low-density non-crystalline InGaZnO₄ (mass density 4.75 g/cm³), O atom (neighbours Zn at 1.92 Å (which has 4 O), In at 2.09 Å (4 O), In at 2.45 Å (6 O), In at 2.48 Å (5 O); 2.73 Å from the defect) at an O vacancy (charge +2; the missing O was bonded to 2 In and 1 Zn; nearest metals In at 2.2 Å, Zn at 2.3 Å, In at 2.4 Å, Ga at 3.2 Å and In at 3.5 Å), 1 eV broadening, energy scale calibrated to ZnO's measured peak by r2SCAN with half a core hole (remark: such values missed their lab check; a learned potential made the glass; includes a lasting rearrangement of the glass) → oxygen K-edge photoabsorption onset (defined by σ reaching 0.25 Mb) 529.96 eV, O K-edge XAS intensity-weighted average energy (IWAE, 528–548 eV) 538.13 eV, O K-edge XAS peak position (1st of 4 peaks) 532.6 eV, energy position of oxygen K-edge XANES peak 2 of 4 535.7 eV, O K-edge absorption peak energy (3rd of 4 peaks) 538.7 eV, O K-edge XAS peak position (4th of 4 peaks) 542.2 eV